La2MgSn (Fm-3m); r2SCAN meta-GGA; orbital-resolved DOS at E_F for La 5d (eV⁻¹ per La atom): 0.85; orbital-resolved DOS at E_F for La 4f (eV⁻¹ per La atom): 0.11; orbital-resolved DOS at E_F for Sn 5s (eV⁻¹ per Sn atom): 0.060; orbital-resolved DOS at E_F for Sn 5p (eV⁻¹ per Sn atom): 0.15
BaIn4Sn3 (P4/mmm); r2SCAN meta-GGA; magnitude of e²qQ/h at the In site: 162 MHz; position of the highest-frequency peak in the indium NQR spectrum: 26.2 MHz
Ni9Ga2As (P4/mmm); r2SCAN meta-GGA; density of states at the Fermi energy: 0.48 per eV per atom
barium ruthenium fluoride BaRuF6 (R-3m, no. 166); r2SCAN meta-GGA; effective hole mass parallel to the ab plane: 42 mₑ; m_h* along c: 31 mₑ
strontium palladium zinc silicide Sr2Pd3ZnSi4 (P-4m2, no. 115); r2SCAN meta-GGA; bulk elastic modulus: 98 GPa
Ca2LaAg2 intermetallic (P4/mbm, no. 127); r2SCAN meta-GGA; imaginary part of the interband dielectric function at 3 eV: 4.8; imaginary part of the interband dielectric function at 5 eV: 3.7
barium tantalum sulfide Ba3Ta2S8 (P2/m, no. 10); r²SCAN+rVV10 shifted to the HSE06 gap; calculated absorption onset relative to the band gap: 0.35 eV; optical absorption edge at 10 μm⁻¹ (direct transitions only): 2.27 eV; absorption coefficient at 589 nm from direct transitions: 5.5 per μm; η_max of an ideal 0.5 μm thick solar cell (direct transitions only): 21.9 %
Rb5AuO2Se (P4/mmm, no. 123); r²SCAN+rVV10; m_e* (∥ ab): 0.84 mₑ; conduction-band effective mass along c: 1.7 mₑ